Simulation summary

compound  theory  remark  result
the gas-phase ligand exchange TiH2I2 + AlH3 → TiH3I + AlH2I  collision-limit rate theory on ωB97M-V//ωB97X-D3(BJ)  not checked against measurements; no saddle was found, and the real rate may be far lower; the pair may be trapped as a complex  log₁₀ of an upper limit to the reaction efficiency per collision at 100 °C in the high-pressure limit -4.7; log₁₀ of an upper limit to the reaction efficiency per collision at 200 °C in the high-pressure limit -3.6; log₁₀ of an upper limit to the reaction efficiency per collision at 300 °C in the high-pressure limit -2.9; log₁₀ of an upper limit to the reaction efficiency per collision at 400 °C in the high-pressure limit -2.3
gas-phase ligand exchange MoHCp(CO)3 + Al(CH3)3 → MoH(CH3)(CO)3 + Al(CH3)2Cp  collision-limit rate theory on ωB97M-V//ωB97X-D3(BJ)  not checked against measurements; no saddle was found, and the real rate may be far lower  log₁₀ of an upper limit to the reaction efficiency per collision at 100 °C in the high-pressure limit -34.5; log₁₀ of an upper limit to the reaction efficiency per collision at 200 °C in the high-pressure limit -26.8; log₁₀ of an upper limit to the reaction efficiency per collision at 300 °C in the high-pressure limit -21.8; log₁₀ of an upper limit to the reaction efficiency per collision at 400 °C in the high-pressure limit -18.3
Al(NH2)2Cl + NH3 → Al(NH2)3 + HCl (gas-phase protonolysis)  collision-limit rate theory on ωB97M-V//ωB97X-D3(BJ)  this method missed its lab check on rates; no saddle was found, and the real rate may be far lower  log₁₀ of an upper limit to the reaction efficiency per collision at 100 °C in the high-pressure limit -11.4; log₁₀ of an upper limit to the reaction efficiency per collision at 200 °C in the high-pressure limit -9.0; log₁₀ of an upper limit to the reaction efficiency per collision at 300 °C in the high-pressure limit -7.5; log₁₀ of an upper limit to the reaction efficiency per collision at 400 °C in the high-pressure limit -6.4
gas-phase ligand exchange Ni(CH2CHCH2)Cp + In(CH3)3 → Ni(CH3)Cp + In(CH2CHCH2)(CH3)2  collision-limit rate theory on ωB97M-V//ωB97X-D3(BJ)  not checked against measurements; no saddle was found, and the real rate may be far lower; one step's saddle wasn't found in DFT; needs a change of spin, so may be far slower; another path, which needs no crossing of spins, may set the rate  log10 of an upper bound on the reaction probability per collision (100 °C, triplet path, high-pressure limit) -12.2; log10 of an upper bound on the reaction probability per collision (200 °C, triplet path, high-pressure limit) -9.2; log10 of an upper bound on the reaction probability per collision (300 °C, triplet path, high-pressure limit) -7.3; log10 of an upper bound on the reaction probability per collision (400 °C, triplet path, high-pressure limit) -5.9